Simulation summary

Formula	Symmetry	Functional	ε″ (interband, 0.5 eV)	ε″ (interband, 0.75 eV)	ε″ (interband, 1 eV)	ε″ (interband, 1.25 eV)	ε″ (interband, 1.5 eV)	ε″ (interband, 2 eV)
Y3Pd7P4	C2/m	r2SCAN meta-GGA	45	29	24	21	17	14